Computed values

the Pb<sub>4</sub>S<sub>3</sub>Se (10-10) surface in R-3m (6.2 Å film) was studied in DFT-PBE, where its electron affinity equals 4.27 eV.
Within HSEsol, the (11-20) surface of AlCu2InO4 in P-3m1 (4.7 Å film) is found to have an electron affinity of 3.84 eV.